First-principles data

otherwise clean InP(110) surface, reaction AsH3(g) + Cl* → AsH2* + HCl(g) (exchange with a surface group; the molecule's H atom bonds to the surface group's Cl atom, and the rest of the molecule stays on the surface) at a surface In atom, next to an H-covered P atom, in-plane cell area 1.47 nm² by r2SCAN+rVV10 (remark: not checked against measurements) => adsorption energy before reaction (negative if bound) -0.87 eV, reaction energy ΔE, separated reactants → separated products 0.78 eV, reaction energy ΔE, separated reactants → adsorbed products (before desorption) 0.35 eV, E_des (product) 0.43 eV
clean Ge(001)-2×1, band of the Ge-H stretch of GeH bonded to three Ge (one mode per cell) at the reacting site after the step PH3(g) → PH2* + H* (at the two atoms of one dimer (bare Ge and bare Ge)), 2.6 nm² cell by rev-vdW-DF2 (remark: the product may have lower forms) => mean bond length ⟨r⟩ of the stretching bonds 1.559 angstrom
NH₂/H-terminated Si(100)-(2×1) (one of each per dimer, all NH₂ on the same side of the dimer row), C atom (in C5H2F6O2; bonded to 2 C and O) of reacted hexafluoroacetylacetone (enol) (inserted into a surface Si-Si bond), surface coverage 0.85 nm⁻² by HSE06 ΔSCF on r2SCAN+rVV10 geometries (remark: not checked against measurements; other products may be lower; less sure, as electrons probably drifted into a level that the hole pulls down) => C 1s ΔBE (ref. C in gas-phase hfacH, bonded to O and 2 C, bonds to non-H atoms 1.31, 1.36 and 1.52 Å) -3.25 eV
diamond (111) slab with every top-layer C capped by a single H, band of the skeletal bend at N bonded to two C and Hf (mixed with the skeletal bend at Hf bonded to C and three N; symmetric Hf-N stretch of N bonded to two C and Hf; one mode per cell) at the reacting site after the step C-H* + Hf(NMe2)4 → C-Hf(NMe2)3* + HNMe2, computational cell 0.9 nm² in area by DFT (PBEsol) (remark: the product may have lower forms) => band position (harmonic approximation) 312 cm⁻¹
polar orthorhombic (Pca21) HfO2 with Ce on 6.25% of the cation sites, clamped to the polar phase's (001) plane at +1% biaxial strain, in its own lowest orientation, one quasi-random Hf30Ce2O64 cell by DFT (PBEsol) (remark: not checked against measurements) => shortest axis of the pseudocubic unit cell 5.018 angstrom, intermediate pseudocubic lattice parameter 5.096 angstrom, longest pseudocubic lattice parameter 5.300 angstrom
clean rutile SnO₂(110) slab, ordered monolayer of the alcohol C10H5F17O (R-OH → RO* + H*, R = 1H,1H,2H,2H-perfluorodecyl, H* on a surface anion), packing density 2.33 molecules/nm², 1 per supercell by rev-vdW-DF2 (remark: this kind of calculation missed its lab check; sensitive to the slab's thickness; such changes were mostly too negative) => change in work function after coating, taken as the vacuum-level step with band bending neglected -0.28 eV
cubic Sc₂O₃ (Ia-3, No. 206), scandium monovacancy, Sc sublattice position coordinated by 6 O atoms, mean separation 2.12 Å, total spin magnetization 1 μB (charge state 0), 0 μB (charge state -1) by r2SCAN meta-GGA (remark: one charge is never the lowest (negative U); such barriers missed their lab check, and real ones can be far lower) => electron capture barrier Eb (classical, CCD, initial charge state q = 0) 0.66 eV, Marcus barrier for electron capture in charge state 0 0.83 eV, Marcus hole-capture barrier, q = -1 0.00 eV
transition state of the gas-phase abstraction Cu(P(CH3)3)(acac) + NH2 → Cu(P(CH2)(CH3)2)(acac) + NH3, doublet path; acac: acetylacetonate by ωB97X-D3(BJ) => imaginary frequency magnitude 1139 cm⁻¹, additional inter-reactant Cu–N bond distance 1.99 angstrom, Mayer bond order (MBO) of the additional Cu–N bond linking the reactants 0.64, overall charge on the first reactant's atoms by Hirshfeld (stockholder) partitioning 0.11 e, net spin population on the first reactant fragment 0.88
clean (001)-oriented slab of monoclinic WO₃, etch step CF4(g) → CF3 (on 1 O) + F (on 1 W) (CF4 breaking its C-F bond), periodic surface cell, 1.08 nm² in area by RPBE//r2SCAN+rVV10 (remark: not checked against measurements; a lower path may exist) => activation barrier relative to the adsorbed state 2.85 eV, apparent activation barrier relative to the separated reactants 3.14 eV, reverse activation barrier relative to an intermediate 2.27 eV, overall barrier (largest rise from any state to a later one) 3.14 eV
(NH₂ + H)/AlN(10-10) (one Al-NH₂ bond per top Al, one N-H bond per top N), surface N atom (bonded to 2 H and Al, and to Zn of the adsorbate; donating an H bond to N; level with the adsorbate-free surface's top heavy atom) beside the adsorbed product of the step N-H* + ZnEt2 → N-ZnEt* + C2H6, surface coverage 1.08 nm⁻² by HSE06 ΔSCF on r2SCAN+rVV10 geometries (remark: its lab check passed, but had no case like this; the product may have lower forms) => binding energy Eb of the nitrogen 1s level with respect to the vacuum level of the surface without adsorbates (calibrated to one measured line) 402.54 eV, N 1s chemical shift referenced to the substrate's own N 1s line 1.60 eV
Ru (P6₃/mmc, No. 194), (0001) cleavage through a layer of substitutional Al on Ru sites, 1 Al per primitive in-plane unit cell (planar density 15.79 × 10¹⁴ cm⁻²), electrically neutral cell, fracture plane between layers originally 2.13 Å apart by r2SCAN meta-GGA (remark: not checked against measurements) => W_sep(with Al) − W_sep(pure) per Al atom for rigid cleavage -0.26 eV, theoretical cohesive strength for rigid-block separation 38.5 GPa, relative change in peak traction with respect to the pure crystal -0.5 %
amorphous In-Ga-Zn oxide (In:Ga:Zn = 2:1:2), O atom (neighbours Zn at 2.04 Å (which has 5 O), Zn at 2.04 Å (5 O), In at 2.11 Å (5 O), In at 2.13 Å (6 O)), defect-free, quenched sample 5, 1 eV broadening, energy scale calibrated to ZnO's measured peak by LAK with a full core hole on r2SCAN geometries (remark: such values missed their lab check; a learned potential made the glass) => X-ray absorption onset E_onset at the O K edge (0.25 Mb criterion) 531.77 eV, O K-edge XAS centroid (528–548 eV) 538.36 eV, energy position of peak 1 of 4 in the O K-edge X-ray absorption near-edge structure 533.3 eV, position of the 2nd of 4 oxygen K-edge absorption peaks 535.6 eV, O K-edge absorption peak energy (3rd of 4 peaks) 540.3 eV, O K-edge XAS peak position (4th of 4 peaks) 543.2 eV